## Au2Sn (space group I4/mmm)
PET-OMAD-S (machine-learned potential) results
GH: 16.17 GPa
modulus of elasticity (Hill average): 46.14 GPa
stiffness matrix element C11: 104.8 GPa
stiffness matrix element C12: 97.53 GPa
stiffness matrix element C13: 99.57 GPa
stiffness matrix element C33: 178.9 GPa

## AsLiO4Zn (space group I-4)
PET-OMAD-S+D3(BJ) (machine-learned potential) results
GH: 19.41 GPa
modulus of elasticity (Hill average): 52.49 GPa
stiffness matrix element C11: 74.28 GPa
stiffness matrix element C12: 42.01 GPa
stiffness matrix element C13: 57.84 GPa
stiffness matrix element C33: 77.53 GPa

## Ba2C3 (space group Pnnm)
MACE-MPA-0+D3(BJ) (machine-learned potential) results
remark: doubtful: it relaxed to a cell whose proportions differ from the given one's by over 8%
GH: 16.39 GPa
modulus of elasticity (Hill average): 44.10 GPa
Hill-averaged Poisson ratio: 0.346
longitudinal sound speed in the polycrystalline material: 3.899 km s⁻¹
aggregate shear-wave velocity VS: 1.894 km s⁻¹
ΘD (elastic): 224.1 K

## HgSe3Te2Zn4 (space group Imm2)
PET-OMat-S (machine-learned potential) results
GH: 21.38 GPa
modulus of elasticity (Hill average): 55.66 GPa
Hill-averaged Poisson ratio: 0.302
longitudinal sound speed in the polycrystalline material: 3.600 km s⁻¹
aggregate shear-wave velocity VS: 1.919 km s⁻¹
ΘD (elastic): 212.0 K

## ordered ZnSe0.2Te0.8 (space group I-4m2)
PET-OMat-S (machine-learned potential) results
GH: 21.66 GPa
modulus of elasticity (Hill average): 55.91 GPa
stiffness matrix element C11: 80.38 GPa
stiffness matrix element C12: 19.84 GPa
stiffness matrix element C13: 34.44 GPa
stiffness matrix element C33: 62.55 GPa

## AgAu3Ca8 (space group P422)
PBEsol results
GH: 15.54 GPa
modulus of elasticity (Hill average): 40.92 GPa
stiffness matrix element C11: 61.80 GPa
stiffness matrix element C12: 26.27 GPa
stiffness matrix element C13: 27.46 GPa
stiffness matrix element C33: 49.94 GPa

## KLi2P (space group R-3m)
PET-OMAD-S+D3(BJ) (machine-learned potential) results
GH: 21.80 GPa
modulus of elasticity (Hill average): 50.62 GPa
stiffness matrix element C11: 89.98 GPa
stiffness matrix element C12: 12.62 GPa
stiffness matrix element C13: 2.52 GPa
stiffness matrix element C33: 34.94 GPa

## Ba2HfO6Pd (space group Fm-3m)
BEEF-vdW results
GH: 91.35 GPa
modulus of elasticity (Hill average): 226.1 GPa
stiffness matrix element C11: 283.5 GPa
stiffness matrix element C12: 73.59 GPa
stiffness matrix element C44: 83.25 GPa